{"compound": "CH2CH2OH adsorbate on Ru(0001) predosed with 0.6 p-cymene per square nanometre", "system": "1.59 nm² cell, cymene: p-cymene", "method": "rev-vdW-DF2", "remark": "this method missed its lab check on clean surfaces; the clean surface's cell may differ in width", "change in adsorption energy from the clean surface (positive if weaker) [eV]": 0.18}
{"compound": "PdSi", "space_group": "Pnma", "system": "freestanding [001]-oriented nanowire, 0.61 nm in diameter,, 12-atom Pd6Si6 repeat unit", "method": "PBEsol on rescaled r2SCAN geometries", "density of states at the Fermi level [states/(eV atom)]": 0.625}
{"compound": "a-Ga2O3", "system": "O atom (bonded to 3 Ga; 3.26 Å from the defect) at interstitial H (charge -1; as a hydroxyl; nearest metals Ga at 2.4 Å, Ga at 2.5 Å, Ga at 2.7 Å, Ga at 3.3 Å and Ga at 3.3 Å)", "method": "LAK on r2SCAN geometries", "remark": "such values missed their lab check; a learned potential made the glass; metals trap two of the electrons; includes a lasting rearrangement of the glass", "quadrupole coupling C_Q of ¹⁷O [MHz]": 5.50}
{"compound": "dissociation of Rh(acac)(CO)2* into Rh(CO)2* and acac* on Rh(211) holding 11.2 B adatoms per nm²", "system": "1.78 nm² cell, acac: acetylacetonate", "method": "r2SCAN+rVV10//rev-vdW-DF2", "remark": "the same calculation in rev-vdW-DF2 missed its lab check on clean surfaces' barriers; no saddle, and the path may rise further; the slab's lower magnetic state isn't used", "energy of the proposed path's top relative to the gas-phase reactant [eV]": -3.10}